- InPt₂Gd in P6₃/mmc, No. 194: DFT (r2SCAN) Gd spin moment magnitude (with SOC) 7.05 Bohr magnetons, total spin moment M_spin with spin–orbit coupling (SOC) 7.27 μB per formula unit
- TlPbMnCl5 in C2/c: r2SCAN+U+rVV10 Mn spin moment magnitude (with SOC) 4.34 Bohr magnetons
- Ni3Rh3Pt in R-3: DFT (r2SCAN) Ni spin moment magnitude (with SOC) 0.95 Bohr magnetons, Rh spin moment magnitude (with SOC) 0.73 Bohr magnetons, Pt spin moment magnitude (with SOC) 0.35 Bohr magnetons, total spin moment M_spin with spin–orbit coupling (SOC) 5.10 μB per formula unit
- NpCeNa₂Cl₈ in P1̄, No. 2: r2SCAN+U Ce spin moment magnitude (with SOC) 0.99 Bohr magnetons, Np spin moment magnitude (with SOC) 3.53 Bohr magnetons, total spin moment M_spin with spin–orbit coupling (SOC) 4.87 μB per formula unit
- Pa₂CuRbS₅ in I4/mcm, No. 140: DFT (r2SCAN) Pa spin moment magnitude (with SOC) 0.72 Bohr magnetons, total spin moment M_spin with spin–orbit coupling (SOC) 1.83 μB per formula unit
- Al₃MnTa₂ in R3̄m, No. 166: DFT (r2SCAN) Mn spin moment magnitude (with SOC) 2.90 Bohr magnetons
- NpGaPbO₅ in C2/c, No. 15: DFT (r2SCAN) Np spin moment magnitude (with SOC) 1.65 Bohr magnetons, total spin moment M_spin with spin–orbit coupling (SOC) 1.88 μB per formula unit
- Pt₂PdMn in P4/mmm, No. 123: DFT (r2SCAN) Mn spin moment magnitude (with SOC) 4.07 Bohr magnetons, Pd spin moment magnitude (with SOC) 0.23 Bohr magnetons, Pt spin moment magnitude (with SOC) 0.21 Bohr magnetons, total spin moment M_spin with spin–orbit coupling (SOC) 4.66 μB per formula unit
- Ac₃CeN₄ in Pmn2₁, No. 31: DFT (r2SCAN) Ce spin moment magnitude (with SOC) 0.70 Bohr magnetons
- Pt₁₂Pd₃Mn in P4/mmm, No. 123: DFT (r2SCAN) Mn spin moment magnitude (with SOC) 4.07 Bohr magnetons, Pd spin moment magnitude (with SOC) 0.02 Bohr magnetons, total spin moment M_spin with spin–orbit coupling (SOC) 0.01 μB per formula unit
- Cu₃Pt₁₂Co in P4/mmm, No. 123: DFT (r2SCAN) Co spin moment magnitude (with SOC) 2.31 Bohr magnetons
- Mo₃Np₂Si₄ in P2₁/c, No. 14: DFT (r2SCAN) Np spin moment magnitude (with SOC) 3.18 Bohr magnetons, total spin moment M_spin with spin–orbit coupling (SOC) 6.45 μB per formula unit